WNF (Cm, No. 8) was studied in r²SCAN, where its density equals 10.11 g/cm³, its energy above competing phases equals 25 meV/atom, its cohesive energy equals 5.96 eV/atom and its states at Fermi level equals 0.04 per eV per atom.
Within r²SCAN, SrY₂S₂F₄ (I4/mmm, No. 139) is found to have a density of 4.64 g/cm³, an energy above competing phases of 55 meV/atom and a cohesive energy of 5.78 eV/atom.
PbWS₄ (I4₁/a, No. 88) was studied in r2SCAN+rVV10, where its density equals 5.72 g/cm³, its energy above competing phases equals 188 meV/atom and its cohesive energy equals 4.46 eV/atom.
Mn₃Co₂Ge₅ (C2, No. 5) was studied in r²SCAN, where its density equals 7.52 g/cm³, its energy above competing phases equals 154 meV/atom, its cohesive energy equals 3.88 eV/atom and its states at Fermi level equals 0.39 per eV per atom.
Within r²SCAN, Hf5Nb3 (Im-3m) is found to have a density of 11.66 g/cm³, an energy above competing phases of 189 meV/atom, a cohesive energy of 6.20 eV/atom and a states at Fermi level of 1.32 per eV per atom.
Hf₂GeN₄ (Pnma, No. 62) was studied in r²SCAN, where its density equals 9.24 g/cm³, its energy above competing phases equals 21 meV/atom and its cohesive energy equals 6.39 eV/atom.
Th₂BeSi (Amm2, No. 38) was studied in r²SCAN, where its density equals 9.04 g/cm³, its energy above competing phases equals 107 meV/atom, its cohesive energy equals 5.50 eV/atom and its states at Fermi level equals 0.74 per eV per atom.
Within r²SCAN, MnCo2Ir (Pmmm) is found to have a density of 12.26 g/cm³, an energy above competing phases of 86 meV/atom, a cohesive energy of 5.10 eV/atom and a states at Fermi level of 0.81 per eV per atom.
Within r²SCAN, Co₃IrO₆ (Ia3̄, No. 206) is found to have a density of 7.68 g/cm³, a cohesive energy of 4.90 eV/atom and a states at Fermi level of 0.324 per eV per atom.
BaGa2TiO6 (R-3m) was studied in r²SCAN, where its density equals 6.02 g/cm³, its energy above competing phases equals 34 meV/atom and its cohesive energy equals 5.66 eV/atom.
Within r2SCAN+rVV10, Y₂Zn₂Se₅ (I4/mmm, No. 139) is found to have a density of 4.98 g/cm³, an energy above competing phases of 264 meV/atom and a cohesive energy of 4.16 eV/atom.
Within r2SCAN+rVV10, ScNiAg₃Bi₃ (P3m1, No. 156) is found to have a density of 9.65 g/cm³, an energy above competing phases of 46 meV/atom, a cohesive energy of 3.51 eV/atom and a states at Fermi level of 0.20 per eV per atom.